{"formula": "Na3NO3Se", "sg": "R3c", "xc": "HLE17", "computed E_gap [eV]": 3.30}
{"formula": "PdSn3", "sg": "Cmce", "case": "biaxially strained by +1% in the (001) plane", "xc": "r2SCAN", "computed E_gap [eV]": 0.00}
{"formula": "HfZrSi2", "sg": "P4/mmm", "case": "under uniaxial strain of +1% in the [100] direction", "xc": "WC", "computed E_gap [eV]": 0.00}
{"formula": "CSe2 (carbon diselenide)", "sg": "P63/mmc", "case": "4 GPa", "xc": "r2SCAN+rVV10", "computed E_gap [eV]": 0.00}
{"formula": "InAl5N5Sb", "sg": "Cm", "xc": "PBEsol", "computed E_gap [eV]": 0.00}
{"formula": "Ca4Ni4Si3Ge", "sg": "R3", "case": "at the lattice parameters of Ca4Pt4Si3Ge", "xc": "HSE06", "computed E_gap [eV]": 0.00}
{"formula": "CTe2", "sg": "Pnma", "xc": "DD-PBE0+SOC", "computed E_gap [eV]": 1.34}
{"formula": "wolframite InTaO4", "sg": "P2/c", "xc": "HSE06@PBE", "computed E_gap [eV]": 5.44}
{"formula": "chalcopyrite lithium indium telluride", "xc": "rSCAN", "computed E_gap [eV]": 1.87, "experimental value": "band gap 1.46 eV (chalcopyrite)"}
{"formula": "TaW2Co", "sg": "Fm-3m", "xc": "PBEsol", "remark": "not the ground state", "computed E_gap [eV]": 0.00}
{"formula": "Lu5Cu4Al", "sg": "P4/mmm", "xc": "PBEsol", "computed E_gap [eV]": 0.00}
{"formula": "Cs2GeCl2At2", "sg": "I4/mmm", "case": "on the lattice of Cs2SnCl2At2", "xc": "HSE06", "computed E_gap [eV]": 2.31}
{"formula": "Cr2AlN", "sg": "P63/mmc", "xc": "HSE06", "computed E_gap [eV]": 0.00}
{"formula": "Sc2Pd3Au4", "sg": "C2/m", "xc": "HISS+SOC", "computed E_gap [eV]": 0.00}
{"formula": "Y2Ga4ScAlN8", "sg": "Amm2", "case": "under uniaxial strain of -2% in the [001] direction", "xc": "HSE06", "computed E_gap [eV]": 2.67}
{"formula": "BaLaMn2S5", "sg": "P4/mmm", "case": "biaxially strained by +1.5% in the (001) plane", "xc": "HSE06", "computed E_gap [eV]": 0.00}